Computed values

Compound  Symmetry  Functional  ⟨V_Bader⟩(Fe) [Å³]  ⟨V_Bader⟩(Cr) [Å³]  ⟨V_Bader⟩(O) [Å³]
chromium ferrite (Fe2CrO4)  P4_1  r²SCAN+U  9.3  7.5  12.0